Simulation summary

At the GGA-PBE level, a neutral Al vacancy in HfNbAlC in P-3m1 (32-atom cell) shows a density of states within about 0.4 eV of the Fermi energy of 0.439 states/eV per atom.